GFN1-xTB (tight binding) predicts that ordered GaAs0.25P0.75 (Amm2) has a highest zone-center phonon frequency of the computed cell of 335.3 cm⁻¹ and a ΔH_mix relative to GaAs (P42/mnm) and GaP (P42/mnm) of -12.85 meV atom⁻¹.